According to HISS, a terminal O atom attached to only one Hf near the a-HfO2/monolayer MoS2 heterointerface (2.0 Å from interface 1 on the amorphous HfO2 side) (remark: one site in one model; shallow levels aren't counted) has a thermodynamically stable charge state for a Fermi energy at the VBM of single-layer MoS2 of 1 e and a stable charge state with the Fermi level at the conduction band minimum of monolayer MoS2 of -1 e.